Simulation summary

Compound  Case  Method  Remark  Quadrupole coupling eQVzz/h of ²⁷Al [MHz]  Net spin on the atom (in its Voronoi cell) [electrons]
wurtzite aluminum nitride  complex formed by the Al vacancy and a H interstitial defect, charge +1, spin 3/2, about Cs symmetry, nucleus: Al with 4 N at 1.87 to 1.89 Å, 1.89 Å from the atom with the most spin, mean of 2 alike  r²SCAN on HSE06 geometries  a state with opposed spins is lower; the ground state is unsure  4.00  -0.002
corundum (aluminum oxide)  Ga on the Al site, charge -1, spin 1/2, about C3 symmetry, nucleus: Al with 6 O at 1.85 to 1.99 Å, 3.37 Å from the atom with the most spin, mean of 3 alike  PBEsol on HSE06 geometries  this charge is never the stable one  -5.07  0.002